DFT results

formula	symmetry	method	result
trigonal MgNb3Co8	#156	r2SCAN	relative change in magnetic moment per unit volumetric strain, (dM/M)/(dV/V) 1.12; bulk modulus 180 GPa
orthorhombic Y4CBiSb	#63	r2SCAN+rVV10	elastic tensor component C44 18.1 GPa; elastic tensor component C55 61.9 GPa; elastic tensor component C66 18.2 GPa
tetragonal FeNiPd	#107	r2SCAN	3d-projected electron count per Fe site in the occupied bands 6.6; Fe 3d-band center vs. E_F (occupied states) -3.31 eV; 3d-projected electron count per Ni site in the occupied bands 8.8; Ni 3d-band center vs. E_F (occupied states) -2.14 eV; 4d-projected electron count per Pd site in the occupied bands 9.3; Pd 4d-band center vs. E_F (occupied states) -3.36 eV
triclinic C8H12Br4Se	#2	r2SCAN+rVV10	VB1–VB2 splitting 0.00 eV